DFT results

| Compound | Space group | Case | Method | Remark | Density of states within about 0.4 eV of the Fermi level [states/eV per atom] |
|---|---|---|---|---|---|
| Zr4InGe | #124 | Cd replacing In (Cd_In), 12.5% Cd | DFT (PBEsol) | doubtful | 0.843 |